DFT results

SiH2Cl adsorbed on Mo(321)
functional: rev-vdW-DF2
remark: this method missed its lab check; some starts fell apart, so it may be short-lived
reaction energy to form it from the gases SiH4, HCl and H2: -3.46 eV

wurtzite CdS (space group P63mc), Co on Cd's site
functional: DFT-HSE06
nearest-neighbour distance d_NN of Co (neighbour: S), charge 0: 2.35 Å
magnitude of the Co displacement from its lattice site for defect charge 0: 0.02 Å